| formula | system | method | remark | result |
|---|---|---|---|---|
| bare Rh(111) surface | Cl atom (in AlCl2; bonded to Al, and to Rh of the surface) of reacted AlCl3 (split into AlCl2 (on Rh) and Cl (on Rh)), θ = 1.01 nm⁻² | r²SCAN+rVV10 | other products may be lower | bond length Cl-Al 2.23 Å; bond length Cl-Rh (to the surface) 2.47 Å; height above the adsorbate-free surface's top heavy atom 2.6 Å |
| (0001) face of SiC (4H polytype) bearing one OH per uppermost Si atom | Cl atom (bonded to Al; accepting an H bond from O) of intact adsorbed AlMe2Cl, θ = 1.02 nm⁻² | r²SCAN+rVV10 | an idealized termination | bond length Cl-Al 2.20 Å; hydrogen-bond length from H to its acceptor (accepted from O) 2.05 Å; height above the adsorbate-free surface's top heavy atom 2.5 Å |